First-principles data

a-InGaZnO$_{4}$ (low density, 4.75 g/cc), Ga atom (with a share of the trapped electrons; neighbours O at 1.82, 1.91 and 2.03 Å; nearest metal Zn at 2.49 Å; 2.35 Å from the defect) at an O vacancy (charge 0; the missing O was bonded to 2 Ga and 1 Zn; nearest metals Ga at 2.1 Å, Ga at 2.4 Å, Zn at 2.6 Å, In at 3.6 Å and In at 3.6 Å) / r²SCAN ΔSCF (remark: not checked against measurements; a learned potential made the glass) / Ga 2p core-level shift (CLS) from the mean Ga binding energy in the pristine film -0.04 eV